First-principles data

HfO₂/SiO₂/Si₀.₇₅Ge₀.₂₅(001) (channel strained to Si), added Br atom (bonded to 1 Si at 2.25 Å; 0.5 Å into the amorphous SiO2 from the Si0.75Ge0.25/SiO2 interface at the channel's upper face) at a Si dangling bond (backed by one Ge, one O and one Si) with added Br (charge 0; 0.2 Å into the Si0.75Ge0.25 from the Si0.75Ge0.25/SiO2 interface at the channel's upper face) in a stack
functional: PBEsol ΔSCF on HSE06 geometries
remark: atoms' shifts narrowly missed their lab check; one small model of the interface; the alloy is an ordered stand-in
Br 3d5/2 core-level energy below the Si₀.₇₅Ge₀.₂₅ valence band maximum, with one-point calibration to experiment: 69.22 eV

bare TiN(100), Br atom (bonded to Ti of the surface) of reacted SiBr4 (split into Br3Si (on Ti) and Br (on Ti)), coverage 0.86 per nm²
functional: PBEsol ΔSCF on r2SCAN+rVV10 geometries
remark: its lab check passed, but had no case like this; other products may be lower
Br 3d5/2 core-level binding energy relative to E_F (calibrated against one experimental peak): 68.31 eV

silicon (100) surface in the 2×1 reconstruction with one bromine atom bonded to each dimer atom, surface Br atom (bonded to Al of the adsorbate; 2.8 Å above the adsorbate-free surface's top heavy atom) beside reacted AlMe2Cl (split into CH3AlBrCl (with Br from the slab, with no bond to the surface) and CH3 (on Si)), coverage 0.85 per nm²
functional: r2SCAN ΔSCF on r2SCAN+rVV10 geometries
remark: its lab check passed, but had no case like this; other products may be lower
Br 3d5/2 BE (vs. E_vac of the adsorbate-free surface, one-point calibration to experiment): 74.25 eV